First-principles data

Within DSH, a Bi atom occupying a S lattice site (Bi_S) (next to 3 Cd and 1 Mg) in Cd3HgMg2S6 (Cm) (1 in 18) is found to have a M_tot per cell of 1 μB and a highest spin magnetic moment among all atomic sites of 0.315 μB.

Within HSEsol, a W atom occupying a Nb lattice site (W_Nb) in NbO8TiV2 (Cmm2) (1 in 4) is found to have a M_tot per cell of 13 μB and a highest spin magnetic moment among all atomic sites of 1.587 μB.

A Na atom occupying a K lattice site (Na_K) in CrF6K2Li (Fm-3m) (1 in 8) was studied in r2SCAN, where its M_tot per cell equals 12 μB and its highest spin magnetic moment among all atomic sites equals 2.835 μB.

Within LDA, a neutral Br vacancy (Vac_Br) (1-fold site) in Br2N3S2V (P-1) (32-atom cell) is found to have a M_tot per cell of 1.001 μB and a highest spin magnetic moment among all atomic sites of 0.687 μB.

Cd substituting for Ti in LiNbO3-type MgTiO3 (R3c) (1 in 8) was studied in LDA+U, where its M_tot per cell equals 2 μB and its highest spin magnetic moment among all atomic sites equals 0.280 μB.

Within LDA, a neutral Rb vacancy (V_Rb) (16-fold site) in As2NiRb2 (Cmcm) (30-atom cell) is found to have a M_tot per cell of 1 μB and a highest spin magnetic moment among all atomic sites of 0.215 μB.

Bi substituting for Ge in MgLa2GeO6 (R-3) (1 in 7) was studied in LDA, where its M_tot per cell equals 0.999 μB and its highest spin magnetic moment among all atomic sites equals 0.208 μB.

Within HSE06, a F atom occupying an O lattice site (F_O) in HLaO (F-43m) (1 in 8) (remark: doubtful) is found to have a M_tot per cell of 0.250 μB and a highest spin magnetic moment among all atomic sites of 0.006 μB.

A B atom occupying a C lattice site (B_C) (5-fold site) in C2Ca-III (C2/m) (1 in 16) was studied in TM, where its M_tot per cell equals 1 μB and its highest spin magnetic moment among all atomic sites equals 0.333 μB.

Within r2SCAN, a neutral Ni antisite on the Ti site (Ni_Ti) (site 2 of 2) in As4Ni4Ti3 (I-42m) (33-atom cell) is found to have a M_tot per cell of 2.002 μB and a highest spin magnetic moment among all atomic sites of 0.967 μB.

A Mo atom occupying a Ta lattice site (Mo_Ta) in O5Ta2 (Cmmm) (12.5% Mo) was studied in MGGAC, where its M_tot per cell equals 1.004 μB and its highest spin magnetic moment among all atomic sites equals 0.855 μB.

A neutral Zn vacancy (V_Zn) (site 6 of 7) in MgS7TeZn7 (P1) (32-atom cell) was studied in r²SCAN+D3(BJ) (remark: doubtful: the moment doesn't fit the electron count, so bands are partly filled on this k-mesh), where its M_tot per cell equals 1.111 μB and its highest spin magnetic moment among all atomic sites equals 0.332 μB.

Within optB88-vdW, a Ta atom occupying a Zr lattice site (Ta_Zr) in orthorhombic O3SrZr (Pnma) (1 in 8) (remark: doubtful) is found to have a M_tot per cell of 0.007 μB and a highest spin magnetic moment among all atomic sites of 0.002 μB.

Within PBEsol, Cl substituting for O (6-fold site) in K3NO3 (I4cm) (1 in 12) is found to have a M_tot per cell of 1 μB and a highest spin magnetic moment among all atomic sites of 0.111 μB.

Within r2SCAN, a Ge atom occupying a Co lattice site (Ge_Co) in a sheet of AlCl6Co (1 in 4) (remark: doubtful: the cells may be in different spin or electronic states, so their differences needn't come from the stated change) is found to have a M_tot per cell of 11 μB and a highest spin magnetic moment among all atomic sites of 2.853 μB.

A Ga atom occupying a Si lattice site (Ga_Si) in Mg2O4Si (Cmc21) (1 in 6) was studied in PBEsol (remark: doubtful), where its M_tot per cell equals 0.352 μB and its highest spin magnetic moment among all atomic sites equals 0.095 μB.

Within GAM, a P atom occupying an O lattice site (P_O) in CdO3Pb (R-3) (1 in 18) is found to have a M_tot per cell of 1.047 μB and a highest spin magnetic moment among all atomic sites of 0.404 μB.

The neutral Br self-interstitial (Br_i) in vacancy-ordered double perovskite Br6Rb2Ti (36-atom cell) was studied in r²SCAN+D3(BJ)-ATM (remark: doubtful), where its M_tot per cell equals 0.000 μB and its highest spin magnetic moment among all atomic sites equals 0.084 μB.

A neutral B vacancy (V_B) (site 1 of 2) in Al3B2InP6 (P3m1) (36-atom cell) was studied in r2SCAN (remark: doubtful: the moment doesn't fit the electron count, so bands are partly filled on this k-mesh), where its M_tot per cell equals 1.375 μB and its highest spin magnetic moment among all atomic sites equals 0.191 μB.

Si substituting for N (next to 4 In and 2 Sc) in YSc2In3N6 (Pmmm) (1 in 24) was studied in revPBE0, where its M_tot per cell equals 1 μB and its highest spin magnetic moment among all atomic sites equals 0.352 μB.

Within r²SCAN+rVV10, V substituting for Cr in CrPO5 (Cc) (1 in 4) is found to have a M_tot per cell of 3 μB and a highest spin magnetic moment among all atomic sites of 0.846 μB.

A neutral Cs vacancy in Cs2ZrO3 (Cmcm) (36-atom cell) was studied in AM05, where its M_tot per cell equals 0.998 μB and its highest spin magnetic moment among all atomic sites equals 0.067 μB.

Within LDA, a neutral Ta vacancy (V_Ta) in LaN2OTa (Pmc21) (40-atom cell) (remark: doubtful: the moment doesn't fit the electron count, so bands are partly filled on this k-mesh) is found to have a M_tot per cell of 2.868 μB and a highest spin magnetic moment among all atomic sites of 0.522 μB.

Within PBEsol, a Zr atom occupying a Mn lattice site (Zr_Mn) (next to 4 Co and 4 Mn) in AlCoMn2 (F-43m) (1 in 16) (remark: doubtful) is found to have a M_tot per cell of 13.09 μB and a highest spin magnetic moment among all atomic sites of 2.493 μB.